At the ωB97M-V/SMD//B3LYP-D4 with no outer waters level, aqueous [Ge(C2O4)2(OH)(H2O)]⁻ (octahedral, singlet, ligand bound by 4 carboxyl O; ligand, in any protonation state: oxalate) shows an intrinsic atomic orbital charge on Ge of 1.73 e, a mean intrinsic atomic orbital charge per oxalate ligand of -1.26 e, an intrinsic atomic orbital charge on the hydroxide ligand of -0.48 e, an intrinsic atomic orbital charge on the water ligand of 0.26 e and an intrinsic atomic orbital charge on the most positive H of 0.457 e.